According to r²SCAN, Pb at the Tl position in Cl6 Re1 Tl2 (Fm-3m) (1 in 8) (remark: not the ground state) has a cell spin magnetic moment of 11 Bohr magnetons and a maximum local spin moment of 1.871 Bohr magnetons.